| crystal | space group | system | functional | result | experiment |
|---|---|---|---|---|---|
| PrCoH | I41/amd | no spin | DFT (r2SCAN) | mass per unit volume 6.63 g/cm^3; N(E_F) 0.487 per eV per atom | - |
| gamma-P3N5 | Imm2 | - | DFT (r2SCAN) | mass per unit volume 3.61 g/cm^3; ΔE vs. competing phases 88 meV/atom; cohesive energy E_c 4.60 eV/atom | density = 3.65 g/cm³ (γ) |